DFT results

Task: estimate the PBE+D3(BJ) result for trigonal Mo2SSe2Te in P3m1 (biaxially strained by +1.6% in the (0001) plane, cell otherwise fixed).
Answer: mean distance to the nearest neighbour 2.534 Å, shortest distance from Mo to its first shell of neighbours 2.440 Å and longest distance from Mo to its first shell of neighbours 2.705 Å

Task: estimate the PBEsol result for inverse spinel magnesium gallate in Imma.
Answer: density 5.328 g/cm³, mean distance to the nearest neighbour 1.911 Å, lattice constant a 5.821 Å, lattice constant b 5.910 Å, lattice constant c 8.253 Å and shortest distance from Ga to another atom 1.857 Å
Measurements on MgGa2O4 (spinel, Fd-3m) find a density of 5.298 g/cm³ (X-ray density).